Task: estimate the DFT-LDA result for BaIrF$_6$ (barium hexafluoroiridate(IV)) in R$\bar{3}$m.
Answer: computed electronic band gap 0.00 eV

Task: estimate the HSE06 hybrid DFT result for K$_2$SnAs$_2$ in Ibam (ε_[010] = -1.6%, uniaxial).
Answer: computed electronic band gap 1.64 eV